Within PET-OMat-S (machine-learned potential), Ba2Al7Sn (P-4m2) is found to have a bulk modulus B of 49 GPa.

half-Heusler ZrPtPb was studied in DFT-LDA, where its bulk modulus B equals 145 GPa.

Within HSE06+D3(BJ), C6H8Al2O4 (P-1) (remark: doubtful) is found to have a hole effective mass m_h* harmonically averaged over directions of 1.153 mₑ.

UAuCu4 (F-43m) (+2.4% uniaxial strain along [001]) was studied in HSE06 hybrid DFT (remark: not the ground state), where its DOS near E_F (about ±0.2 eV) equals 0.509 states/eV per atom, its spin polarization near the Fermi level equals 9.74 % and its maximum spin magnetic moment on a single atom equals 1.928 μ_B.

Within HSE06 hybrid DFT, BaSrCl4 (P4/mmm) is found to have a volume per atom of 30.9 Å³/atom.

Within DFT-LDA, bismuth diselenide (P-1) (remark: doubtful: the gap is so narrow that the bands may be inverted) is found to have a hole effective mass m_h* harmonically averaged over directions of 0.335 mₑ.

Within GAM, LaBiCu2O4 (P-3m1) (on the lattice of LaYCu2O4) is found to have an electron band mass of 0.86 mₑ.

NiRuAl3 (Cmcm) was studied in OFR2 (remark: doubtful: it includes the strain energy of another functional's geometry), where its enthalpy of formation equals -0.55 eV atom⁻¹.

Ge5SnS5Se (Pm) was studied in PET-OMat-S (machine-learned potential), where its lowest Γ-point phonon frequency excluding acoustic modes (imaginary reported as negative) equals 52.64 cm-1.

Within DFT (PBEsol), Sr4Hf3TiO11 (Pm) is found to have a volume per atom of 13.9 Å³/atom.

Cu5In2 (Cccm) (on the lattice of Ag5In2) was studied in DFT-LDA, where its theoretical band gap equals 0.00 eV.

Ta7Mo (P4/mmm) was studied in r2SCAN meta-GGA, where its volume per atom equals 17.7 Å³/atom.